First-principles data

Q: What does r²SCAN with spin–orbit coupling give for electrons in CaMg2Bi2 (space group P-3m1) (remark: The undoped crystal's own electrons and holes change the coefficient by 10 μV/K or more up to 10¹⁸ per cm³ at 600 K and up to 10¹⁹ at 900 K, and the second set's often at heavier doping and lower temperature too. Those values hang on the gap, and on giving electrons and holes the same relaxation time. r2SCAN usually makes a gap too narrow. HSE06 gives these bands a gap of 0.51 eV)?
A: The Seebeck coefficient at 300 K and a carrier concentration of 1e+18 cm⁻³ is -511 μV/K, the Seebeck coefficient at 300 K and a carrier concentration of 1e+19 cm⁻³ is -316 μV/K, the Seebeck coefficient at 300 K and a carrier concentration of 1e+20 cm⁻³ is -143 μV/K and the Seebeck coefficient at 300 K and a carrier concentration of 1e+21 cm⁻³ is -40 μV/K.

Task: estimate the r²SCAN+U result for NaNi(SO4)F·2H2O (space group P2_1/m, #11).
Answer: root mean square displacement (RMSD) of H along the crystallographic a axis at 298 K 0.187 Å, RMS atomic displacement (H, b axis, 298 K) 0.172 Å, 298 K rms displacement ⟨u_c²⟩^(1/2) of hydrogen atoms 0.163 Å, root mean square displacement (RMSD) of S along the crystallographic a axis at 298 K 0.089 Å, RMS atomic displacement (S, b axis, 298 K) 0.093 Å and 298 K rms displacement ⟨u_c²⟩^(1/2) of sulfur atoms 0.081 Å